formula  case  theory  remark  electric quadrupole coupling constant C_Q of the O-17 nucleus [MHz]  quadrupole asymmetry parameter η
amorphous InGaZnO$_4$ cooled from the melt at 3 K/ps  O atom (neighbours Zn at 1.98 Å (which has 4 O), In at 2.08 Å (5 O), In at 2.13 Å (5 O), In at 2.54 Å (4 O); 3.09 Å from the defect) at an O vacancy (charge 0; the missing O was bonded to 3 In; nearest metals In at 1.9 Å, In at 2.0 Å, In at 2.1 Å, Zn at 2.9 Å and Ga at 3.4 Å)  HSE06 on r2SCAN geometries  such values missed their lab check; a learned potential made the glass  -2.96  0.60